Simulation summary

Ru1 Ta3 in #223 by r²SCAN → ΔH$_f$ -0.30 eV/atom
As1 N1 V3 in #63 by r²SCAN → ΔH$_f$ -0.86 eV/atom
RbZr3CoP2S2 in R-3m by r²SCAN → ΔH$_f$ -1.52 eV/atom
Cd2 Pb1 S3 in #164 by r²SCAN → ΔH$_f$ -0.70 eV/atom
O25 W8 in #1 by r²SCAN → ΔH$_f$ -2.19 eV/atom
TaMoC2 in P4/mmm by r²SCAN → ΔH$_f$ -0.26 eV/atom
Ag1 Bi2 Te4 in #166 by r²SCAN → ΔH$_f$ -0.16 eV/atom
Li2 Mg1 Ni1 in #99 by r²SCAN → ΔH$_f$ 0.03 eV/atom